When a slab model of the monoclinic ZrO2 (010) surface (P21/c, free-standing, 6 cation layers) (with 1 HF taken up on each face per 27 Å² cell) is calculated with one-shot HSE06 on r2SCAN+rVV10 orbitals and geometries (remark: not checked against measurements; sensitive to the arrangement of H; the k-mesh can miss a band edge), the mean electron affinity χ of the two faces, referenced to the bulk conduction band minimum is 3.25 eV.
When an unsupported (110) nanosheet comprising 6 cationic layers of t-HfO2 (P42/nmc) (indexed on a 3.6 × 3.6 × 5.2 Å cell, with 1 H2O taken up on each face per 26 Å² cell) is calculated with HSE06 on r2SCAN+rVV10 geometries (remark: not checked against measurements; it may have no barrier to the lower form; sensitive to the arrangement of H; only metastable; the k-mesh can miss a band edge), the electron affinity Eea of the termination with the higher vacuum energy, using the bulk conduction band edge is 1.83 eV and the electron affinity from the bulk CBM at the surface with the lower vacuum level is 1.79 eV.
We ran one-shot HSE06 on r2SCAN+rVV10 orbitals and geometries on a free-standing (112) film of 6 cation layers cut from anatase (I41/amd) TiO2 (in-plane lattice relaxed, with areas as cut, bare) (remark: not checked against measurements; one-shot gaps come out too wide in this compound; the k-mesh can miss a band edge) and found that its mean of the top- and bottom-surface EAs is 4.67 eV and its calculated energy gap (counting any surface states) is 4.21 eV.
We ran HSE06 on r2SCAN+rVV10 geometries on a free-standing (010) slab of polar orthorhombic (Pca21) Hf0.5Zr0.5O2 with 6 cation layers (polar axis c, Hf and Zr in alternate planes, in-plane lattice relaxed, with areas as cut, bare) (remark: not checked against measurements; the k-mesh can miss a band edge) and found that its mean electron affinity χ of the two faces, referenced to the bulk conduction band minimum is 2.86 eV.
When a free-standing (100) film of 4 cation layers cut from β (C2/m) Ga2O3 (indexed on a 12.2 × 3.0 × 5.8 Å cell, bare) is calculated with r2SCAN+rVV10 (remark: not checked against measurements; the k-mesh can miss a band edge), the mean electron affinity χ of the two faces, referenced to the bulk conduction band minimum is 4.41 eV.
When a freestanding (101)-oriented rutile SnO2 (P42/mnm) film 6 cation layers thick (with 1 × (O replaced by NH) on each face per 27 Å² cell) is calculated with r2SCAN+rVV10 (remark: not checked against measurements; sensitive to the arrangement of H; the k-mesh can miss a band edge), the mean electron affinity χ of the two faces, referenced to the bulk conduction band minimum is 5.03 eV.
When an unsupported 3-cation-layer slab model of the (110) surface of cubic fluorite CeO2 (Fm-3m) (bare) is calculated with r2SCAN+rVV10 (remark: not checked against measurements; the k-mesh can miss a band edge), the mean electron affinity χ of the two faces, referenced to the bulk conduction band minimum is 3.12 eV.
We ran one-shot HSE06 on r2SCAN+rVV10 orbitals and geometries on a free-standing (0001) film of 6 cation layers cut from layered hexagonal (P63/mmc) ZnO (indexed on a 3.4 × 3.4 × 4.4 Å cell, bare) (remark: not checked against measurements; the k-mesh can miss a band edge) and found that its mean electron affinity χ of the two faces, referenced to the bulk conduction band minimum is 3.95 eV.
We ran one-shot HSE06 on r2SCAN+rVV10 orbitals and geometries on a free-standing (110) film of 3 cation layers cut from zinc blende (F-43m) AlN (indexed on a 4.4 × 4.4 × 4.4 Å cell, bare) (remark: not checked against measurements; the k-mesh can miss a band edge) and found that its mean electron affinity χ of the two faces, referenced to the bulk conduction band minimum is 2.39 eV.
We ran one-shot HSE06 on r2SCAN+rVV10 orbitals and geometries on a (001) slab in vacuum with 6 cation layers cleaved from bulk θ-Al2O3 (space group C2/m) (indexed on a 11.8 × 2.9 × 5.6 Å cell, 2×1 cell, with 2 NH3 taken up on each face per 34 Å² cell) (remark: not checked against measurements; sensitive to the arrangement of H; the k-mesh can miss a band edge) and found that its mean electron affinity χ of the two faces, referenced to the bulk conduction band minimum is 0.40 eV.
When a freestanding (001)-oriented rutile GeO2 (P42/mnm) film 13 cation layers thick (bare) is calculated with one-shot HSE06 on r2SCAN+rVV10 orbitals and geometries (remark: not checked against measurements; the k-mesh can miss a band edge), the mean electron affinity χ of the two faces, referenced to the bulk conduction band minimum is 4.35 eV.
We ran one-shot HSE06 on r2SCAN+rVV10 orbitals and geometries on a (11-20) slab in vacuum with 3 cation layers cleaved from bulk wurtzite GaN (space group P6_3mc) (bare) (remark: not checked against measurements; the k-mesh can miss a band edge) and found that its mean electron affinity χ of the two faces, referenced to the bulk conduction band minimum is 3.25 eV.